When TiNbN [P4/nmm] is calculated with DFT-r2SCAN, the formation energy is -1.25 eV atom⁻¹.